First-principles data

formula, symmetry, system, expt., method, remark, result
Zr3W3Al2C4, P3m1, "Nb substituting for Zr (site 2 of 3), 1 in 12", -, HSE03, -, electronic density of states near the Fermi level (within about 0.4 eV) 0.351 states/eV per atom
BiVO4, Pnna, "Hf substituting for V, 1 in 8", -, DFT (r2SCAN), -, a 5.737 Å; b 11.17 Å; c-axis length 4.913 Å; ⟨d⟩ from the doped site to its 4 NNs 2.015 Å; ΔV/V (per-atom volumes) 1.106 %
cubic Ir2HfMg, Fm-3m, "(110) face, d_slab = 4.5 Å", -, MS1, doubtful, electronic density of states near the Fermi level (within about 0.2 eV) 0.390 states/eV per atom
ceric oxide, -, "(111)-oriented slab, ca. 9 Å thick", -, DFT-PBEsol, -, ionization potential (IP) 6.32 eV
tetragonal Sn3AlIr4La2, P-4m2, "neutral Al_Ir defect (site 3 of 3), 30-atom supercell", -, vdW-DF-C09, -, electronic density of states near the Fermi level (within about 0.4 eV) 0.540 states/eV per atom
triclinic LiCl2, P-1, "Mg_Li defect, 1 in every 8 substituted", -, DFT-PBEsol, -, energy of substitution -0.59 eV
tetragonal Ag3AuSc2, P4mm, "In_Au defect, 1 in every 4 substituted", -, DFT (LDA), -, electronic density of states near the Fermi level (within about 0.4 eV) 0.366 states/eV per atom
monoclinic Sc3LuH4O4Se4, Cm, -, -, MACE-MPA-0+D3(BJ) (machine-learned potential), -, V/N 14.3 Å³ per atom
Al₆Ge₅, "R-3c, No. 167", "bismuth on the aluminum site, dopant: Bi, 2.78%", -, N12-SX, -, computed max. energy gap near EF 0.419 eV; computed ε(lowest unoccupied) − ε(highest occupied) 0.419 eV
orthorhombic Pd2S3, Pmmn, -, -, vdW-DF-cx, -, V/N 20.9 Å³ per atom
hexagonal GaMnLa3Se7, P6_3, "neutral Ga_La defect, 24-atom supercell", -, PBEsol+DMFT, not the ground state, maximum long-time d-shell magnetic moment in the paramagnetic phase 4.397 μ_B; largest instantaneous d-shell magnetic moment 4.470 μ_B
hexagonal Rh6HfSi4, P-6m2, "Co_Rh defect (5-fold site), 1 in every 18 substituted", -, DFT (LDA), doubtful: it includes the strain energy of another functional's geometry, energy of substitution 0.51 eV
In2AlSb3, Pmmn, "(001) surface, 10.5 Å film", -, DFT-PBEsol, -, specific surface energy 0.39 J m-2
monoclinic ScLuGe2, Pm, -, -, hybrid DFT (HSE06), -, Debye temperature from elastic constants 349.6 K
orthorhombic europous iodide, Pnma, "(100) face, d_slab = 12.1 Å", -, DFT-PBEsol, -, largest local magnetic moment (spin contribution) 6.944 μ_B
monoclinic YHSe2, P2_1/m, -, -, rVV10, -, effective mass of electrons 1.02 m0
In3Ga2As2Sb3, R3m, -, -, DFT-PBEsol, -, lowest zone-center optical phonon frequency (negative if imaginary) 27.19 cm-1
rhombohedral Mn2MgF6, R-3, -, -, hybrid DFT (HSE06), -, computed bandgap energy 5.00 eV
trigonal VTa2O6, P-31m, -, -, DFT (r2SCAN), doubtful, effective mass of electrons 1.20 m0
orthorhombic cadmium(II) telluride, Pnma, "(001) face, d_slab = 7.7 Å", "CdTe (phase not stated): ionisation energy = 5.78 eV (p-type, quoted as hole affinity)", DFT-PBEsol, "doubtful: the cells may differ in a second way, such as a distortion that only some of them made, so their differences needn't come from the stated change", ionization potential (IP) 5.52 eV
Sr3Ti2SnO9, P-3m1, "neutral O vacancy (next to 2 Ti), 30-atom cell, from the pure elements", -, revTPSS, doubtful: it includes the strain energy of another functional's geometry, E_form 5.89 eV
Hf2Zr2NbS10, P-3m1, "neutral S vacancy (site 3 of 5), 45-atom cell, from the pure elements", -, r2SCAN+SOC, doubtful: it includes the strain energy of another functional's geometry, E_form 4.28 eV
Ba2V2O7, C2/m, "(110) surface, 12.3 Å film", -, r2SCAN+rVV10, -, electron affinity χ 2.24 eV
Dy2Pd2Cd, P4/mbm, "(100) surface, 3.8 Å film", -, PET-OMat-S (machine-learned potential), -, specific surface energy 1.13 J m-2